Simulation summary

crystal	case	theory	remark	result
interstitial H near the interface of nitrided SiO2 on 4H-SiC(11-20)	3.7 Å into the 4H-SiC from interface 1, bonded to 1 C + 1 Si at charge +1, bonded to 3 Si at charge -1	HSE06 hybrid DFT	one site in one model; a metastable level; this method missed its lab check	ε(0/-1) − E_VBM, a-SiO₂ 3.79 eV; trap level (0/-1) below E_C of a-SiO₂ 3.68 eV
interstitial oxygen near the interface between amorphous La₂O₃ and the underlying amorphous SiO₂	interface 1, depth 3.2 Å into a-La₂O₃, CN(La) = 4 and CN(O) = 1 for charge +2, CN(La) = 4 for charge -2	HSE06 hybrid DFT	one site in one model; a metastable level; includes a wider rearrangement of the stack; the defect moves or rebonds away from this site; not converged with the cell's size; its depth differs with its charge; this method missed its lab check	ε(-1/-2) − E_VBM, a-SiO₂ 3.02 eV; trap level (-1/-2) below E_C of a-SiO₂ 4.46 eV
interstitial oxygen near the interface between amorphous Al₂O₃ and the underlying amorphous SiO₂	in amorphous SiO₂, 0.7 Å from interface 2, coordinated by 1 Al and 1 Si in charge state +1 and by 1 Al and 1 Si in charge state -2	HSE06 hybrid DFT	one site in one model; the defect moves or rebonds away from this site; its depth differs with its charge; this method missed its lab check	ε(-1/-2) − E_VBM, a-SiO₂ 2.61 eV; trap level (-1/-2) below E_C of a-SiO₂ 4.86 eV